Computed values

With HISS, we obtain for interstitial hydrogen near the interface between amorphous Al₂O₃ and bixbyite In₂O₃(001) (2.6 Å into the bixbyite In2O3 from interface 2, bonded to 1 O at charge +1, bonded to 1 In at charge -1) (remark: one site in one model; a metastable level in HSE06; the same calculation in HSE06 missed its lab check) a charge-transition level (0/-1) above the valence band edge of bixbyite In₂O₃ of 2.66 eV.